Relaxed structures from a DFT study of the ligand transfer F* + HCOOH → HCOO* + HF, which hands HCOO to a top Ga atom (originally bonded to 3 F and 2 O) on fluorinated β-Ga2O3(010), with 11.6 F per nm²

They can include metastable forms and reference structures, such as a clean host or a free molecule. Learned potentials proposed many of the starting structures, and made any amorphous part.

A slab (CF32Ga48H2O58), relaxed in r2SCAN+rVV10 with the first 48 atoms held:
141
Lattice="11.595 0 0 -2.9132 11.8541 0 0 0 25" pbc="T T F"
F 0.421 1.846 6.002
F 6.207 1.847 6.006
F 2.45 10.017 6.001
F 8.243 10.016 6
F 1.438 5.93 6.186
F 7.235 5.929 6.186
F 4.337 5.929 6.371
F 10.134 5.93 6.371
Ga 0.072 5.023 7.224
Ga 5.868 5.022 7.224
Ga 2.802 6.839 7.224
Ga 8.6 6.838 7.224
F 1.545 0.019 7.572
F 7.342 0.02 7.572
Ga 1.18 1.976 7.566
Ga 6.975 1.976 7.567
O 1.456 3.825 7.609
F 4.438 3.794 7.647
O 7.253 3.825 7.608
F 10.237 3.793 7.646
O 1.418 8.035 7.608
O 7.216 8.034 7.609
F -1.565 8.067 7.646
F 4.232 8.066 7.645
Ga 1.692 9.885 7.566
Ga 7.489 9.884 7.566
F 1.327 11.842 7.574
F 7.126 11.844 7.573
O 0.003 5.939 8.832
O 2.871 5.923 8.832
O 5.801 5.938 8.832
O 8.669 5.922 8.832
O 2.711 2.022 8.922
O 8.508 2.022 8.923
Ga 2.882 4.02 8.894
Ga 8.68 4.019 8.893
Ga -0.009 7.841 8.893
Ga 5.79 7.84 8.894
O 0.161 9.838 8.921
O 5.959 9.839 8.92
Ga 4.268 1.071 9.055
Ga 10.066 1.071 9.054
O 0.104 1.823 9.086
O 5.9 1.823 9.087
O 2.77 10.037 9.085
O 8.567 10.038 9.085
Ga -1.396 10.79 9.053
Ga 4.402 10.79 9.053
Ga 5.76 4.843 10.317
Ga -0.038 4.854 10.328
Ga 2.903 7.009 10.323
Ga 8.711 7.016 10.315
O 4.153 3.965 10.378
O 9.955 3.969 10.376
O -1.28 7.897 10.375
O 4.509 7.886 10.369
O 1.535 3.849 10.473
O 7.333 3.845 10.467
O 1.338 8.019 10.473
O 7.132 8.008 10.461
O 4.262 0.071 10.596
O 10.061 0.055 10.578
Ga 1.344 1.854 10.562
Ga 7.14 1.851 10.563
Ga 1.536 10.014 10.565
Ga 7.328 10.001 10.557
O -1.395 11.794 10.595
O 4.409 11.794 10.594
Ga 2.974 4.072 11.893
Ga 8.775 4.077 11.891
O 0.065 5.88 11.868
O 5.85 5.859 11.863
O 2.805 5.988 11.866
O 8.617 5.993 11.852
Ga -0.103 7.798 11.893
Ga 5.686 7.773 11.871
O 2.782 2.079 11.995
O 8.589 2.085 11.979
O 0.089 9.793 11.99
O 5.876 9.764 11.976
Ga 4.36 1.087 12.144
Ga 10.16 1.084 12.111
O 0.176 1.949 12.078
O 5.978 1.948 12.091
O 2.699 9.926 12.081
O 8.5 9.892 12.078
Ga -1.49 10.779 12.145
Ga 4.314 10.792 12.161
O 4.204 4.101 13.379
O 10.015 4.136 13.368
Ga 5.843 4.835 13.39
Ga 0.057 4.871 13.405
Ga 2.805 7.002 13.397
Ga 8.642 6.996 13.383
O 4.449 7.732 13.365
O -1.339 7.781 13.375
O 1.607 3.907 13.537
O 7.418 3.925 13.509
O 7.068 7.921 13.485
O 1.258 7.965 13.527
Ga 7.207 9.957 13.533
Ga 1.428 1.883 13.577
Ga 7.257 1.879 13.563
Ga 1.441 9.994 13.573
O 7.189 11.852 13.587
O 4.338 0.047 13.669
O -1.487 11.828 13.673
O 4.38 11.83 13.673
O 8.649 2.14 14.838
F -0.127 2.167 14.775
F 5.703 2.263 14.797
Ga 5.6 7.868 14.81
F 8.738 9.647 14.824
F 2.963 9.702 14.766
O 5.842 9.703 14.845
O 2.831 2.062 14.876
Ga 3.098 3.928 14.88
Ga 8.927 3.979 14.876
F 2.789 5.926 14.881
F 5.875 5.935 14.885
F 8.57 5.942 14.881
F 0.091 5.964 14.877
Ga -0.233 7.948 14.877
O 0.032 9.815 14.867
Ga 10.006 0.931 15.193
Ga 4.365 1.01 15.267
Ga -1.496 10.865 15.267
Ga 4.446 10.886 15.346
F 11.388 0.01 16.025
F 5.955 0.105 16.002
F 8.729 0.028 16.264
F 3.829 4.091 16.457
F 9.658 4.123 16.454
F 4.887 7.718 16.479
F -0.964 7.807 16.456
H 4.511 8.913 16.912
O 3.78 0.637 17.033
O -0.979 11.188 17.049
F 4.237 9.88 17.067
C -0.049 11.841 17.584
H -0.042 11.838 18.679
